DFT results

| Formula | Space group | System | Theory | Remark | Result | measured |
|---|---|---|---|---|---|---|
| Ca4MgZn | P4/mmm | - | DFT (r2SCAN) | - | Fermi-level DOS projected onto Ca 3d orbitals (per eV per Ca atom) 0.76; Fermi-level DOS projected onto Zn 3d orbitals (per eV per Zn atom) 0.006 | - |
| cubic dicesium plutonium hexachloride (Cs₂PuCl₆) | Fm3̄m, No. 225 | - | r2SCAN+U | - | magnetic moment at the Pu site 3.86 μ_B | - |
| Zr3Br4Cl2 | P3m1 | - | r2SCAN with spin–orbit coupling | - | SOC-induced valence-band spin splitting 1 meV; spin-orbit-induced spin splitting in the conduction band 8 meV | - |
| tetragonal Ca₂Pt₄Si₃Sn | P4̄m2, No. 115 | 119Sn Mössbauer spectrum | DFT (r2SCAN) | - | Sn isomer shift δ (vs. CaSnO₃ or SnO₂) 1.51 mm/s; Sn quadrupole splitting 1.13 mm/s; EFG Vzz (Sn) -13.7 ×10²¹ V/m²; EFG asymmetry parameter η at the Sn site 0.00 | - |
| Ba2SnOF6 | Cc | - | hybrid DFT (HSE06) | - | computed electronic band gap 6.1 eV | - |
| orthorhombic CuS₂SrTeY | Cmcm, No. 63 | - | r2SCAN+rVV10 | elastically unstable | density ρ 4.70 g/cm^3 | - |
| rhombohedral CrMoO₃ | R3̄, No. 148 | - | r2SCAN+U | - | m*_DOS (electrons) 6.2 m0; conduction-band effective DOS at room temperature 3.9e+20 cm^-3; gap to the next-higher conduction band in the same spin channel 0.00 eV; mh 5.3 m0; hole DOS effective mass 14 m0; valence band effective density of states Nv at room temperature 1.3e+21 cm^-3 | - |
| rhombohedral indium monotelluride (InTe) | R3̄m, No. 166 | - | r2SCAN+rVV10 | - | effective mass of electrons in the (001) plane 0.29 m0; c-axis electron effective mass 0.22 m0 | InTe (tetragonal, I4/mcm): electron mass = 0.09 m_e |
| Rb2LiBiF6 | Fm-3m | - | hybrid DFT (HSE06) | - | computed electronic band gap 6.4 eV | - |
| Ni2ZrTe3 | C2/m | - | DFT (r2SCAN) | - | DOS at the Fermi level (SOC included) 0.52 per eV per atom | - |
| HoCuPb | P63/mmc | - | DFT (r2SCAN) | - | real part ε1 of the complex permittivity for 633 nm light -4.5; imaginary permittivity ε″ at 633 nm 18 | - |
| orthorhombic PRu₂Ta | Pnma, No. 62 | - | DFT (r2SCAN) | - | C11 491 GPa; C12 193 GPa; C13 169 GPa; C22 390 GPa; C23 207 GPa; C33 482 GPa | - |